First-principles data

When Ba2 O6 Sn1 Zr1 (Fm-3m, #225) is calculated with HSE06 (remark: doubtful: the cell and its end members may not have kept one structure), the E_mix (ref. BaSnO3 and BaZrO3, both Pm-3m) is -23.70 meV atom⁻¹.